According to one-shot HSE06 on r2SCAN+rVV10 orbitals and geometries, an isolated slab with 8 metal-atom layers built from bulk P21/c HfO₂ in the (1̄01) orientation (1x2 slab supercell without adsorbates) (remark: not checked against measurements; the k-mesh can miss a band edge) has an energy from the valence band maximum to the vacuum level (average of both surfaces) of 7.66 eV, a χ (mean of both faces) of 1.90 eV and a computed band gap (counting any surface states) of 5.76 eV. According to HSE06 on r2SCAN+rVV10 geometries, an unsupported 8-cation-layer (101) slab cleaved from ferroelectric o-ZrO₂ (Pca21) (polar c axis, F⁻ adsorption on the positive face and F-for-O substitution on the negative face, 2 of each per 37 Å² surface cell) (remark: this method missed its lab check; the k-mesh can miss a band edge) has an IE from the bulk valence band edge (P⁺ face) of 8.37 eV and a depth of the bulk valence band maximum below the vacuum level of the negative polar face of 6.49 eV. According to one-shot HSE06 on r2SCAN+rVV10 orbitals and geometries, an unsupported 8-cation-layer (110) slab cleaved from ferroelectric o-Hf₀.₅Zr₀.₅O₂ (Pca21) (polar axis along c, alternating Hf and Zr planes, 3 HF adsorbed per 37 Å² surface cell on each side) (remark: this method missed its lab check; sensitive to the arrangement of H; the k-mesh can miss a band edge) has an ionization energy (IE) from the bulk VBM to the mean vacuum level of the two faces of 8.66 eV.